DFT results

DFT (r2SCAN) gives ordered Cd₀.₆Hg₀.₄Se in R3m, rhombohedral an E_form of -0.56 eV per atom.

DFT (r2SCAN) gives La4Co3IrGe4 in I-42m a density of electronic states g(E) within roughly 0.4 eV on either side of the Fermi level of 0.638 states/eV per atom, a spin polarisation in the vicinity of the Fermi level of 6.22 %, a highest Γ-point phonon frequency of the simulation cell of 234.4 cm-1, a maximum site-projected spin moment of 1.080 μB and an energy of mixing ΔE_mix (reference states: LaCoGe and LaIrGe, both in space group P4/nmm) of 5.608 meV per atom.